Simulation summary

Task: estimate the PBEsol+DMFT result for the point defect Va_Co^{×} in Sc2Ru3Co (R-3m) (24-site supercell).
Answer: maximum PM-phase persistent d-shell moment 0.342 Bohr magnetons and largest instantaneous d-shell magnetic moment 1.534 Bohr magnetons

Q: What does PBEsol+DMFT give for L12-ordered CrPt3?
A: The maximum PM-phase persistent d-shell moment is 3.504 Bohr magnetons and the largest instantaneous d-shell magnetic moment is 3.753 Bohr magnetons.

Q: What does PBEsol+DMFT give for the point defect Ir_Ni^{×} in IrNiSi (P4/nmm) (24-site supercell)?
A: The maximum PM-phase persistent d-shell moment is 0.074 Bohr magnetons and the largest instantaneous d-shell magnetic moment is 0.987 Bohr magnetons.

Q: What does PBEsol+DMFT give for the (100) surface of Cu2InFeSe4 (I-42m) (11.3 Å film)?
A: The maximum PM-phase persistent d-shell moment is 3.147 Bohr magnetons and the largest instantaneous d-shell magnetic moment is 3.260 Bohr magnetons.

Task: estimate the PBEsol+DMFT result for the point defect Mg_Mn in Cu3Au-type MnPt3 (1 out of 8).
Answer: maximum PM-phase persistent d-shell moment 3.895 Bohr magnetons and largest instantaneous d-shell magnetic moment 4.009 Bohr magnetons

Q: What does PBEsol+DMFT give for a neutral Si vacancy (next to 1 Ge, 5 Mo and 3 Ti) in Ti5Mo5Ge3Si3 (Cm) (32-atom cell)?
A: The maximum PM-phase persistent d-shell moment is 0.129 Bohr magnetons and the largest instantaneous d-shell magnetic moment is 1.783 Bohr magnetons.

Task: estimate the PBEsol+DMFT result for Ta2MnOs (P4/mmm).
Answer: maximum PM-phase persistent d-shell moment 0.495 Bohr magnetons, largest instantaneous d-shell magnetic moment 1.825 Bohr magnetons and mass enhancement m*/m 1.367

Q: What does PBEsol+DMFT give for CaMn4Ge6 (I-42m)?
A: The maximum PM-phase persistent d-shell moment is 1.250 Bohr magnetons, the largest instantaneous d-shell magnetic moment is 2.254 Bohr magnetons and the mass enhancement m*/m is 2.475.

Q: What does PBEsol+DMFT give for the point defect Al_Sn (6-fold site) in CuMn2Sn2 (Pmma) (dopant: Al, 25%)?
A: The maximum PM-phase persistent d-shell moment is 2.876 Bohr magnetons and the largest instantaneous d-shell magnetic moment is 3.192 Bohr magnetons.

Task: estimate the PBEsol+DMFT result for MgCr5Se8 (I-4m2).
Answer: maximum PM-phase persistent d-shell moment 4.120 Bohr magnetons and largest instantaneous d-shell magnetic moment 4.239 Bohr magnetons

Q: What does PBEsol+DMFT give for Fe2PdAl2B2 (Cmmm)?
A: The maximum PM-phase persistent d-shell moment is 0.686 Bohr magnetons and the largest instantaneous d-shell magnetic moment is 1.772 Bohr magnetons.

Q: What does PBEsol+DMFT give for a (110) slab of Rh4Co (I4/m) (film thickness 8.3 Å)?
A: The maximum PM-phase persistent d-shell moment is 1.214 Bohr magnetons, the largest instantaneous d-shell magnetic moment is 1.824 Bohr magnetons and the mass enhancement m*/m is 1.901.

Task: estimate the PBEsol+DMFT result for Mn substituting for Ge in β-MoGe2 (I4/mmm) (25% Mn).
Answer: maximum PM-phase persistent d-shell moment 3.097 Bohr magnetons and largest instantaneous d-shell magnetic moment 3.373 Bohr magnetons

Task: estimate the PBEsol+DMFT result for a (110) slab of FePt2Zn (P4/mmm) (film thickness 7.8 Å).
Answer: maximum PM-phase persistent d-shell moment 2.858 Bohr magnetons and largest instantaneous d-shell magnetic moment 2.989 Bohr magnetons

Task: estimate the PBEsol+DMFT result for a neutral N vacancy (site 2 of 6) in Cr3HfTi2N6 (P3m1) (48-atom cell).
Answer: maximum PM-phase persistent d-shell moment 2.692 Bohr magnetons and largest instantaneous d-shell magnetic moment 2.970 Bohr magnetons

Task: estimate the PBEsol+DMFT result for a (001) slab of Fe3Co4 (t_film ≈ 10 Å, surface ∥ parent {100}_cubic, outermost Co → Mn).
Answer: maximum PM-phase persistent d-shell moment 3.831 Bohr magnetons and largest instantaneous d-shell magnetic moment 3.933 Bohr magnetons